Mg<sub>2</sub>NiBr<sub>6</sub> in C2/m, #12, 2D form, 1 monolayer by r2SCAN+D3(BJ) => electron band mass 2.53 mₑ
Ni<sub>5</sub>Cu<sub>7</sub> in P3m1, #156 by r²SCAN => length of lattice vector a 2.491 Å, lattice parameter c 24.63 Å
Ni4AlGe in Pmc21, Tl substituting for Al, 1 in 4 by r²SCAN => energy of substitution 2.92 eV
In<sub>2</sub>Al<sub>5</sub>As<sub>6</sub>Sb in R3m, #160 by HSE06 => calculated electronic gap between occupied and empty levels 0.483 eV
MgNi<sub>2</sub>Al in Fm-3m, #225, (110)-oriented surface, 4.1 Å thick film by r²SCAN => density of states within about 0.2 eV of the Fermi energy 0.566 states/eV per atom
SrLaNSe in Pca21 by PET-OMat-S (machine-learned potential) => bulk modulus B<sub>0</sub> 39 GPa
Ti6CN3 in P21/m, (001) surface, 8.3 Å film by r²SCAN => calculated electronic band gap 0.00 eV
MgHgZn2Se4 in I-4 by HSE06 => bulk modulus B<sub>0</sub> 55 GPa
MnPdAu<sub>4</sub>Ni<sub>6</sub> in Pmm2, #25 by PBEsol (remark: doubtful) => net spin moment 0.53 Bohr magnetons per atom
Ti4WIn3 in P4/mmm, neutral W-on-In antisite (13-fold site), 32-atom cell, from the pure elements by HSE06 (remark: doubtful: it includes the strain energy of another functional's geometry) => ΔE<sub>f</sub> 0.27 eV
PtAg<sub>3</sub> in C2/m, #12, (010)-oriented surface, 5.7 Å thick film by r²SCAN => work function Φ 4.39 eV
K<sub>2</sub>AgVS<sub>4</sub> in Fddd, #70, (010)-oriented surface, 16.1 Å thick film by HISS => ionization potential 5.69 eV